orthorhombic TlHg2Br5 (Cmcm, no. 63) by r²SCAN+rVV10 → principal EFG component V_zz at the Hg site -35.2 ×10²¹ V/m², EFG asymmetry (Hg) 0.29, Hg quadrupolar coupling constant C_Q (absolute value) 330 MHz, highest pure quadrupole resonance frequency of mercury 167 MHz
rhombohedral MoPd2Au (R-3m, no. 166) by DFT-r2SCAN → principal EFG component V_zz at the Au site 13.3 ×10²¹ V/m², EFG asymmetry (Au) 0.00, Au quadrupolar coupling constant C_Q (absolute value) 175 MHz, highest pure quadrupole resonance frequency of gold 87.7 MHz
monoclinic Na2YOsO6 (P21/c, no. 14) by DFT-r2SCAN → principal EFG component V_zz at the Os site -4.03 ×10²¹ V/m², EFG asymmetry (Os) 0.49, Os quadrupolar coupling constant C_Q (absolute value) 83.9 MHz, highest pure quadrupole resonance frequency of osmium 43.6 MHz
tetragonal TiTaAu (P4/nmm, no. 129) by DFT-r2SCAN → principal EFG component V_zz at the Au site -18.1 ×10²¹ V/m²
orthorhombic Mg3Pd3Au2 (Pmmm, no. 47) by DFT-r2SCAN → principal EFG component V_zz at the Au site 12.6 ×10²¹ V/m², EFG asymmetry (Au) 0.89, Au quadrupolar coupling constant C_Q (absolute value) 167 MHz, highest pure quadrupole resonance frequency of gold 93.7 MHz
tetragonal LaScPt (P4/nmm, no. 129) by DFT-r2SCAN → principal EFG component V_zz at the Pt site 20.2 ×10²¹ V/m², EFG asymmetry (Pt) 0.00
MnRuIr2 (I4/mmm) by DFT-r2SCAN → principal EFG component V_zz at the Ru site -0.01 ×10²¹ V/m², principal EFG component V_zz at the Ir site 5.40 ×10²¹ V/m²
Mg2PtZn (Cmcm) by DFT-r2SCAN → principal EFG component V_zz at the Pt site -4.57 ×10²¹ V/m², EFG asymmetry (Pt) 0.35
Na3Hg2F8 (C2/m) by DFT-r2SCAN → principal EFG component V_zz at the Hg site 11.0 ×10²¹ V/m², EFG asymmetry (Hg) 0.53, Hg quadrupolar coupling constant C_Q (absolute value) 103 MHz, highest pure quadrupole resonance frequency of mercury 53.9 MHz
rhombohedral Ba4NiOs2O12 (R-3m, no. 166) by r²SCAN+U → principal EFG component V_zz at the Os site -5.63 ×10²¹ V/m², EFG asymmetry (Os) 0.00
Cs2AuIF8 (Immm) by DFT-r2SCAN → principal EFG component V_zz at the Au site -17.4 ×10²¹ V/m², EFG asymmetry (Au) 0.25
tetragonal TaRhPtCu (I-4m2, no. 119) by DFT-r2SCAN → principal EFG component V_zz at the Rh site 1.31 ×10²¹ V/m²
monoclinic Ba3Ir2Ga4 (C2/m, no. 12) by DFT-r2SCAN → principal EFG component V_zz at the Ir site 12.2 ×10²¹ V/m², EFG asymmetry (Ir) 0.66, Ir quadrupolar coupling constant C_Q (absolute value) 241 MHz, highest pure quadrupole resonance frequency of iridium 129 MHz
IrPt5 (C2/m) by DFT-r2SCAN → principal EFG component V_zz at the Ir site -1.98 ×10²¹ V/m², EFG asymmetry (Ir) 0.38, Ir quadrupolar coupling constant C_Q (absolute value) 39.2 MHz, highest pure quadrupole resonance frequency of iridium 20.0 MHz
triclinic C10H10Cl2HgN6O2 (P-1, no. 2) by r²SCAN+rVV10 → principal EFG component V_zz at the Hg site -21.1 ×10²¹ V/m², EFG asymmetry (Hg) 0.61, Hg quadrupolar coupling constant C_Q (absolute value) 198 MHz, highest pure quadrupole resonance frequency of mercury 105 MHz
Ba2AuAl (R3m) by r²SCAN+rVV10 → principal EFG component V_zz at the Au site 32.3 ×10²¹ V/m², EFG asymmetry (Au) 0.00, Au quadrupolar coupling constant C_Q (absolute value) 428 MHz, highest pure quadrupole resonance frequency of gold 214 MHz
monoclinic TlMgAuSe2 (P2/c, no. 13) by r²SCAN+rVV10 → principal EFG component V_zz at the Au site -48.7 ×10²¹ V/m², EFG asymmetry (Au) 0.36, Au quadrupolar coupling constant C_Q (absolute value) 645 MHz, highest pure quadrupole resonance frequency of gold 329 MHz
monoclinic Hg2TeO4 (C2/c, no. 15) by r²SCAN+rVV10 → principal EFG component V_zz at the Hg site -60.3 ×10²¹ V/m², EFG asymmetry (Hg) 0.05, Hg quadrupolar coupling constant C_Q (absolute value) 564 MHz, highest pure quadrupole resonance frequency of mercury 282 MHz
tetragonal ScCu2Au (I4/mmm, no. 139) by DFT-r2SCAN → principal EFG component V_zz at the Au site -9.35 ×10²¹ V/m², EFG asymmetry (Au) 0.00, Au quadrupolar coupling constant C_Q (absolute value) 124 MHz, highest pure quadrupole resonance frequency of gold 61.8 MHz
IrAgZn2 (P4/mmm) by DFT-r2SCAN → principal EFG component V_zz at the Ir site 17.9 ×10²¹ V/m², EFG asymmetry (Ir) 0.00, Ir quadrupolar coupling constant C_Q (absolute value) 353 MHz, highest pure quadrupole resonance frequency of iridium 177 MHz
tetragonal CaLaBi (I4/mmm, no. 139) by r²SCAN+rVV10 → principal EFG component V_zz at the Ca site 0.95 ×10²¹ V/m², EFG asymmetry (Ca) 0.56, Ca quadrupolar coupling constant C_Q (absolute value) 0.939 MHz, highest pure quadrupole resonance frequency of calcium 0.195 MHz, principal EFG component V_zz at the La site 0.68 ×10²¹ V/m², La quadrupolar coupling constant C_Q (absolute value) 3.38 MHz
tetragonal Sr2Pd4PtSn3 (P-4m2, no. 115) by DFT-r2SCAN → principal EFG component V_zz at the Pt site -1.64 ×10²¹ V/m², EFG asymmetry (Pt) 0.00
trigonal LaAu2ZnGa2 (P-3m1, no. 164) by DFT-r2SCAN → principal EFG component V_zz at the Au site 7.21 ×10²¹ V/m², EFG asymmetry (Au) 0.00
monoclinic Rb3K2IrO6 (C2/m, no. 12) by DFT-r2SCAN → principal EFG component V_zz at the Ir site -10.3 ×10²¹ V/m², EFG asymmetry (Ir) 0.13